Computed values

single W adatom at a close-packed step of Mo(110) | transition-state theory on r2SCAN+rVV10 (remark: this method missed its lab check on barriers; the slab's magnetism may be an artefact; the prefactor is assumed, and may be tenfold off) | Γ$_{ex}$ per path for step descent at 25 °C: 12 s⁻¹ | Γ$_{ex}$ per path for step descent at 100 °C: 2100 s⁻¹ | Γ$_{ex}$ per path for step descent at 250 °C: 720000 s⁻¹ | Γ$_{ex}$ per path for step descent at 400 °C: 1.8e+07 s⁻¹
single Mo adatom at a close-packed step of Cu(100) | transition-state theory on PBEsol with r2SCAN+rVV10's prefactor (remark: the same calculation in r2SCAN+rVV10 missed its lab check on barriers; the adatom is metastable, as it's lower once it enters or rearranges the surface; the prefactor is assumed, and may be tenfold off) | Γ$_{ex}$ per path for step descent at 25 °C: 460000 s⁻¹ | Γ$_{ex}$ per path for step descent at 100 °C: 1.1e+07 s⁻¹ | Γ$_{ex}$ per path for step descent at 250 °C: 3.7e+08 s⁻¹ | Γ$_{ex}$ per path for step descent at 400 °C: 2.7e+09 s⁻¹